Computed values

## AgAu6Mg (P-6m2, No. 187), neutral hydrogen at an interstitial site (H_i), periodic cell with 24 atoms
HSEsol results
density of electronic states g(E) within roughly 0.4 eV on either side of the Fermi level: 0.249 states/eV per atom

## ScTi3In3 (P63/m)
PBEsol results
density of electronic states g(E) within roughly 0.4 eV on either side of the Fermi level: 1.023 states/eV per atom
Hill-averaged shear modulus G_H: 25.43 GPa
aggregate Young's modulus Y (VRH): 69.94 GPa
elastic constant C11: 136.1 GPa
elastic constant C12: 66.63 GPa
elastic constant C13: 66.97 GPa

## MoP (P3m1, No. 156), gold dopant on a molybdenum site (Au_Mo), on 1 of 18 sublattice sites
LDA (VWN) results
density of electronic states g(E) within roughly 0.4 eV on either side of the Fermi level: 0.398 states/eV per atom

## PtPu (Cmcm, No. 63), neutral plutonium monovacancy (V_Pu), periodic cell with 24 atoms
HSE06 results
density of electronic states g(E) within roughly 0.4 eV on either side of the Fermi level: 0.476 states/eV per atom
spin polarization P close to the Fermi level: 22.45 %
total spin magnetic moment of the cell: 57.99 μB
maximum spin magnetic moment on a single atom: 4.811 μB

## Ge12SbSc19 (P312, No. 149)
r2SCAN results
density of electronic states g(E) within roughly 0.4 eV on either side of the Fermi level: 0.591 states/eV per atom

## AlB2-type B2Y
PBEsol+SOC results
density of electronic states g(E) within roughly 0.4 eV on either side of the Fermi level: 0.346 states/eV per atom

## MoN6W5 (P3m1, No. 156), neutral nitrogen monovacancy (V_N) (site 3 of 6), periodic cell with 48 atoms
r2SCAN results
density of electronic states g(E) within roughly 0.4 eV on either side of the Fermi level: 0.642 states/eV per atom

## CuIn2S2Se2 (C2, No. 5), neutral selenium antisite on the copper site (Se_Cu), periodic cell with 35 atoms
LDA results
density of electronic states g(E) within roughly 0.4 eV on either side of the Fermi level: 0.479 states/eV per atom

## CaSi2SrZn2 (P-3m1, No. 164), neutral silicon self-interstitial (Si_i), periodic cell with 24 atoms
HSE06 results
density of electronic states g(E) within roughly 0.4 eV on either side of the Fermi level: 0.270 states/eV per atom

## Cu2Si (P-62m, No. 189), neutral silicon monovacancy (V_Si) (site 1 of 2), periodic cell with 27 atoms
LDA results
density of electronic states g(E) within roughly 0.4 eV on either side of the Fermi level: 0.266 states/eV per atom

## TaCu2Al (P4mm), neutral Ta-on-Al antisite, 32-atom cell
r2SCAN+SOC results
density of electronic states g(E) within roughly 0.4 eV on either side of the Fermi level: 0.393 states/eV per atom

## Ti5TaIr2 (P-4m2), neutral Ti vacancy (site 2 of 2), 32-atom cell
r2SCAN+SOC results
density of electronic states g(E) within roughly 0.4 eV on either side of the Fermi level: 1.065 states/eV per atom

## AsLa4Te7 (P-4m2, No. 115), neutral tellurium self-interstitial (Te_i), periodic cell with 24 atoms
HSE03 results
remark: doubtful
density of electronic states g(E) within roughly 0.4 eV on either side of the Fermi level: 0.247 states/eV per atom

## C5Si2Ti2W (R3m, No. 160)
r2SCAN results
remark: doubtful: the average over energy may be far from the value at the Fermi level itself, and can even change the other way
density of electronic states g(E) within roughly 0.4 eV on either side of the Fermi level: 0.266 states/eV per atom

## Ag2InMg8 (Imm2, No. 44), cadmium dopant on an indium site (Cd_In), on 1 of 4 sublattice sites
HSE12s results
density of electronic states g(E) within roughly 0.4 eV on either side of the Fermi level: 0.280 states/eV per atom

## NbW3Se7Te (P3m1), S substituting for Se (site 4 of 7), 1 in 21
r2SCAN+SOC results
density of electronic states g(E) within roughly 0.4 eV on either side of the Fermi level: 0.257 states/eV per atom

## AuBiNi (F-43m, No. 216), silver dopant on a nickel site (Ag_Ni), on 1 of 8 sublattice sites
AM05 results
density of electronic states g(E) within roughly 0.4 eV on either side of the Fermi level: 0.489 states/eV per atom

## Hf2PdNiSi4 (Pm)
HSE06 results
density of electronic states g(E) within roughly 0.4 eV on either side of the Fermi level: 0.374 states/eV per atom

## BaGePd3 (Imma, No. 74)
r2SCAN results
density of electronic states g(E) within roughly 0.4 eV on either side of the Fermi level: 0.398 states/eV per atom

## β-ZrSi (Cmcm), In substituting for Zr, 1 in 12
r2SCAN results
density of electronic states g(E) within roughly 0.4 eV on either side of the Fermi level: 0.381 states/eV per atom

## Fe4MnW (F-43m, No. 216), neutral tungsten monovacancy (V_W), periodic cell with 24 atoms
r2SCAN results
density of electronic states g(E) within roughly 0.4 eV on either side of the Fermi level: 0.657 states/eV per atom
spin polarization P close to the Fermi level: -16.84 %
maximum spin magnetic moment on a single atom: 3.650 μB

## CuFePt6 (P4/mmm, No. 123), cobalt dopant on an iron site (Co_Fe), on 1 of 4 sublattice sites
PBEsol results
density of electronic states g(E) within roughly 0.4 eV on either side of the Fermi level: 0.932 states/eV per atom
spin polarization P close to the Fermi level: -13.83 %
total spin magnetic moment of the cell: 14.91 μB
maximum spin magnetic moment on a single atom: 3.201 μB

## Ni3Pt (R-3m, No. 166)
r2SCAN+rVV10 results
density of electronic states g(E) within roughly 0.4 eV on either side of the Fermi level: 1.133 states/eV per atom
spin polarization P close to the Fermi level: -71.66 %
maximum spin magnetic moment on a single atom: 0.886 μB

## Mo3S5Se3V (P3m1, No. 156), neutral molybdenum monovacancy (v_Mo) (site 1 of 3), periodic cell with 36 atoms
HSE06+D3(BJ) results
remark: doubtful: the cells may be in different spin or electronic states, so their differences needn't come from the stated change
density of electronic states g(E) within roughly 0.4 eV on either side of the Fermi level: 0.164 states/eV per atom
spin polarization P close to the Fermi level: 2.84 %
total spin magnetic moment of the cell: 3.029 μB

## La7Ir3 (P63mc), neutral Ir-on-La antisite (site 3 of 3), 40-atom cell
HSEsol results
density of electronic states g(E) within roughly 0.4 eV on either side of the Fermi level: 0.795 states/eV per atom

## AlB8Ta3 (P6/mmm, No. 191)
r2SCAN+SOC results
density of electronic states g(E) within roughly 0.4 eV on either side of the Fermi level: 0.239 states/eV per atom

## S8Sn3Ta (P-3m1, No. 164)
r2SCAN results
density of electronic states g(E) within roughly 0.4 eV on either side of the Fermi level: 0.175 states/eV per atom

## Sc3Al5Ir4Co2Ni2 (Pm)
HSE06 results
density of electronic states g(E) within roughly 0.4 eV on either side of the Fermi level: 0.233 states/eV per atom
spin polarization P close to the Fermi level: 31.76 %
maximum spin magnetic moment on a single atom: 1.616 μB

## B20 NiSi (P213), Sn substituting for Si, 25% Sn
HSE06 results
density of electronic states g(E) within roughly 0.4 eV on either side of the Fermi level: 0.290 states/eV per atom

## AuPd8Sn2 (Immm, No. 71)
r2SCAN+rVV10 results
density of electronic states g(E) within roughly 0.4 eV on either side of the Fermi level: 0.395 states/eV per atom

## Ti3AlC2 (P63/mmc), Pb substituting for Ti (6-fold site), 1 in 24
r2SCAN+SOC results
density of electronic states g(E) within roughly 0.4 eV on either side of the Fermi level: 0.285 states/eV per atom

## AlGa2Zr (I-4m2, No. 119), neutral zirconium antisite on the aluminum site (Zr_Al), periodic cell with 36 atoms
r2SCAN results
density of electronic states g(E) within roughly 0.4 eV on either side of the Fermi level: 0.318 states/eV per atom